Computed values

* C in Fd-3m: HSE06 with spin-orbit coupling where it matters, at 300 K n-type DOS effective mass md* at the HSE06 level 1.60 m_e
* O3PbSn in R-3: HSE06 with spin-orbit coupling where it matters, at 300 K n-type DOS effective mass md* at the HSE06 level 6.40 m_e
* Si(SO4)2 in P21/c, carriers: electrons: HSE06 with spin-orbit coupling where it matters, at 300 K n-type DOS effective mass md* at the HSE06 level 0.60 m_e
* BaGeO5Si in Pna21, carriers: electrons: HSE06 with spin-orbit coupling where it matters, at 300 K n-type DOS effective mass md* at the HSE06 level 0.48 m_e
* HfTe3O8 in Ia-3, carriers: electrons: HSE06 with spin-orbit coupling where it matters, at 300 K n-type DOS effective mass md* at the HSE06 level 0.90 m_e
* hexagonal GaInO3: HSE06 with spin-orbit coupling where it matters, at 300 K n-type DOS effective mass md* at the HSE06 level 0.24 m_e
* orthorhombic Mo2O8Zr: HSE06 with spin-orbit coupling where it matters, at 300 K n-type DOS effective mass md* at the HSE06 level 0.99 m_e
* CaAl4O7 in C2/c: HSE06 with spin-orbit coupling where it matters, at 300 K n-type DOS effective mass md* at the HSE06 level 0.43 m_e
* cubic pyrochlore Ge2O7Sc2, carriers: electrons: HSE06 with spin-orbit coupling where it matters, at 300 K n-type DOS effective mass md* at the HSE06 level 5.89 m_e
* celestine (SrSO4) in Pnma, carriers: electrons: HSE06 with spin-orbit coupling where it matters, at 300 K n-type DOS effective mass md* at the HSE06 level 0.48 m_e
* wolframite InTaO4 in P2/c: HSE06 with spin-orbit coupling where it matters, at 300 K n-type DOS effective mass md* at the HSE06 level 1.82 m_e
* O8S2Sn in Pa-3, carriers: electrons: HSE06 with spin-orbit coupling where it matters, at 300 K n-type DOS effective mass md* at the HSE06 level 0.37 m_e
* calcite-type InBO3 in R-3c, carriers: electrons: HSE06 with spin-orbit coupling where it matters, at 300 K n-type DOS effective mass md* at the HSE06 level 0.46 m_e
* rosiaite (O6PbSb2): HSE06 with spin-orbit coupling where it matters, at 300 K n-type DOS effective mass md* at the HSE06 level 0.41 m_e
* Mg4CdO5 in C2/m: HSE06 with spin-orbit coupling where it matters, at 300 K n-type DOS effective mass md* at the HSE06 level 0.34 m_e